DFT results

Fe4 S1 Te3 (space group Pmm2) | BLYP (remark: doubtful: it relaxed to a cell whose proportions differ from the given one's by over 8%) | density of states N(E) averaged over approximately EF ± 0.2 eV: 0.759 states/eV per atom | spin polarization near the Fermi level: 29.62 % | largest on-site spin moment: 2.647 Bohr magnetons